DFT results

When YScH$_2$O$_2$ (P-4m2) is calculated with an optimally tuned hybrid with spin-orbit coupling, the calculated band gap is 5.12 eV.
When LiY$_3$MgAs$_4$ (R3m) (temperature: 300) is calculated with Boltzmann equation in r²SCAN+rVV10, the mean lattice thermal conductivity in r2SCAN with dispersion forces at 300 K is 11.1 W/(m K), the lattice thermal conductivity in its worst direction at 300 K by the Boltzmann equation in r2SCAN is 8.87 W/(m K), the ratio of the best direction's lattice thermal conductivity to the worst's at 300 K by the Boltzmann equation in r2SCAN is 1.37, the mean width of the phonons, as a share of their frequency, at 300 K by the Boltzmann equation in r2SCAN is 0.63 % and the share of the lattice thermal conductivity that is tunnelling between modes at 300 K by the Boltzmann equation in r2SCAN is 0.99 %.